DFT results

Formula	Space group	Theory	Result
CuNb2Te4	P3m1	r2SCAN+rVV10	C_abs/V of a small sphere in water (400–700 nm) 8.8 μm²/μm³; C_abs/V of a small sphere in water (700–1350 nm) 1.8 μm²/μm³
Au3 Ga4 La2 Pt1	P-4m2	DFT (r2SCAN)	mean La Bader volume 22.1 Å3; mean Pt Bader volume 24.1 Å3; mean Au Bader volume 25.2 Å3; mean Ga Bader volume 15.3 Å3